RPBE//rev-vdW-DF2 predicts that the reaction Ru(chd)(CO)* → Ru(CO)* + chd* on Ru(0001) (chd: 1,3-cyclohexadiene) (remark: this method puts whole depositions too far uphill) has a reaction energy for separately adsorbed reactants and products of -0.10 eV.